Simulation summary

Calculations on a lattice vacancy neighboring F at an interstitial site in diamond cubic silicon (charge -1, spin 1, about C3v symmetry, nucleus: Si with 3 Si at 2.33 to 2.36 Å, with the most spin, mean of 3 alike) with PBEsol on HSE06 geometries yield a spin-up minus spin-down electron count in the atom's Voronoi cell of 0.276 electrons.
Calculations on a C-on-O substitution neighboring a N-on-O substitution in m-hafnium oxide (charge +2, spin 1/2, on the O site with 3 Hf at a mean 2.08 Å and the O site with 3 Hf at a mean 2.08 Å, about C1 symmetry, nucleus: Hf with 6 O at 2.03 to 2.21 Å and 1 N at 2.37 Å, 3.5 Å from the atom with the most spin) with r²SCAN on HSE06 geometries yield a spin-up minus spin-down electron count in the atom's Voronoi cell of 0.020 electrons.
Calculations on F at an interstitial site in monoclinic InGaZnO4 (IGZO) (space group P2/m, no. 10) (Ga and Zn ordered in rows, charge +2, spin 3/2, about Cs symmetry, nucleus: F with 1 Ga at 1.92 Å and 2 Zn at 1.99 to 2.00 Å, part of the defect, 4.45 Å from the atom with the most spin) with r²SCAN on HSE06 geometries yield a spin-up minus spin-down electron count in the atom's Voronoi cell of 0.038 electrons.
Calculations on Ti at an interstitial site in β-silicon nitride (space group P6_3/m, no. 176) (charge +1, spin 3/2, about S6 symmetry, nucleus: Si with 4 N at 1.73 to 1.74 Å, 5.75 Å from the atom with the most spin, mean of 6 alike) with DFT-HSE06 yield a spin-up minus spin-down electron count in the atom's Voronoi cell of 0.001 electrons.
Calculations on F at an interstitial site neighboring F at an interstitial site in 4H-silicon carbide (4H polytype, charge -1, spin 1/2, about Cs symmetry, nucleus: Si with 4 C at 1.85 to 1.89 Å, 4.41 Å from the atom with the most spin) with PBEsol on HSE06 geometries (remark: this charge is never the stable one) yield a spin-up minus spin-down electron count in the atom's Voronoi cell of 0.006 electrons.
With DFT-HSE06, we obtain for an Ag-on-Si substitution in α-quartz silica (space group P3_221, no. 154) (charge -2, spin 1/2, about C2 symmetry, nucleus: Si with 4 O at 1.55 to 1.66 Å, 3.34 Å from the atom with the most spin, mean of 2 alike) a spin-up minus spin-down electron count in the atom's Voronoi cell of 0.003 electrons, a spin-up minus spin-down p occupation in the atom's PAW sphere of 0.001 electrons and a d-projected spin magnetization within the atom's PAW sphere of 0.002 electrons.
Calculations on H at an interstitial site in hafnon (hafnium silicate) (charge 0, spin 1/2, about C2 symmetry, nucleus: Si with 4 O at 1.63 to 1.64 Å, 1.91 Å from the atom with the most spin, mean of 2 alike) with DFT-HSE06 (remark: this charge is never the stable one) yield a spin-up minus spin-down electron count in the atom's Voronoi cell of 0.001 electrons, a l = 0 projected spin population in the atom's PAW sphere of -0.003 electrons, a spin-up minus spin-down p occupation in the atom's PAW sphere of -0.003 electrons and a d-projected spin magnetization within the atom's PAW sphere of 0.004 electrons.
With DD-PBE0 on HSE06 geometries, we obtain for a Ge-on-N substitution in wurtzite aluminum nitride (charge +2, spin 3/2, about C3v symmetry, nucleus: Al with 4 N at 1.85 to 1.94 Å and 1 Al at 2.61 Å, 4.63 Å from the atom with the most spin, mean of 3 alike) a spin-up minus spin-down electron count in the atom's Voronoi cell of 0.009 electrons.
Calculations on a vacancy of O next to a vacancy of Si in Si2N2O (space group Cmc21) (charge 0, spin 1, about C1 symmetry, nucleus: Si with 1 O at 1.62 Å and 3 N at 1.70 to 1.74 Å, 3.4 Å from the atom with the most spin) with PBEsol on HSE06 geometries (remark: the ground state is unsure) yield a spin-up minus spin-down electron count in the atom's Voronoi cell of 0.004 electrons.